With DFT-HSE06, we obtain for an Os-for-Ti substitution in rutile TiO₂ (P4₂/mnm) (charge +2, spin 1, about C2h symmetry, nucleus: Ti with 6 O at 1.92 to 2.01 Å, 3.6 Å from the atom with the most spin, mean of 2 alike) (remark: not checked against measurements) an e²qQ/h of ⁴⁷Ti of -20.5 MHz and an asymmetry of the EFG tensor of 0.59.